DFT results

ordered Ge₀.₅Si₀.₅C (P3m1) (biaxial ε_∥ = +3.6%, (112̄0) plane) was studied in DFT-r2SCAN, where its strain energy equals 45.34 meV/atom and its average in-plane stress (tensile positive) equals 16.95 GPa.

Pt2ZnCoO4 (P2/m) (-3% biaxial strain in the (100) plane) was studied in PET-MAD-S 1.6 (machine-learned potential), where its strain energy equals 26.81 meV/atom and its average in-plane stress (tensile positive) equals -13.67 GPa.

Nb₂Ta₂CN₃ (I4/mmm) (biaxial ε_∥ = +3%, (001) plane) was studied in PET-OMAD-S (machine-learned potential), where its strain energy equals 38.21 meV/atom and its average in-plane stress (tensile positive) equals 17.53 GPa.

monoclinic Mo₂HfO₈ (C2/c) (biaxial ε_∥ = -1%, (001) plane) was studied in SevenNet-0 (machine-learned potential), where its strain energy equals 1.435 meV/atom and its average in-plane stress (tensile positive) equals -1.742 GPa.